Simulation summary

Compound  Symmetry  Case  Method  Remark  Result
tetragonal ordered MgS0.2Se0.8  I4/mmm  -0.75% biaxial strain in the (001) plane  DFT-PBEsol  without LO-TO splitting  highest zone-center phonon 312 cm-1
tetragonal Al1 Ba4 In1 La2 O2  I4/mmm  -  vdW-DF-C09  -  volume 29.2 Å³/atom
hexagonal Mo1 Se2 Te2 W1  P-6m2  -  DFT-HSE06  -  electron effective mass 0.42 m_e
trigonal Ca1 Sc2 Te3  P-3m1  -  DFT (LDA)  -  volume 25.6 Å³/atom
ScZr2Zn  I-4m2  -  DFT-r2SCAN  -  density 5.908 g/cm³; mean distance to the nearest neighbour 3.030 Å; lattice constant a 4.285 Å; lattice constant c 8.964 Å; mean distance from the Zn site to its 12 nearest neighbours 3.077 Å
Al2Ga2P2BiSb  Pmm2  -  DFT (LDA)  -  bulk modulus 66 GPa
orthorhombic Pd1 Ti5  Cmmm  +3% uniaxial strain along [100], other dimensions held  DFT-r2SCAN  -  density of states within about 0.2 eV of the Fermi level 1.363 states/eV per atom; energy relative to the unstrained cell 8.981 meV/atom; uniaxial stress, positive in tension 5.416 GPa
SnPtS3Se  P3m1  -  OFR2  -  calculated band gap 0.59 eV